Calculated properties

Q: What does HSE06 give for trigonal AgCuCl2 [P3m1, no. 156] (+1.2% isotropic strain within the (0001) plane)?
A: The calculated bandgap energy is 2.07 eV.

Task: estimate the HSE06@PBE result for trigonal GeBiSb3Te7 [P3m1, no. 156] (remark: doubtful: the step to a band edge, which was taken from another method's bands, may not hold here).
Answer: calculated bandgap energy 0.33 eV

Q: What does PBE give for monoclinic Ta5NbN3 [Cm, no. 8] (-2% isotropic strain within the (001) plane)?
A: The calculated bandgap energy is 0.00 eV.

Q: What does SCAN give for monoclinic ordered MoSe0.25Te1.75 [Pm, no. 6] ((001) in-plane biaxial strain of -2.4%, no out-of-plane cell relaxation)?
A: The calculated bandgap energy is 0.71 eV.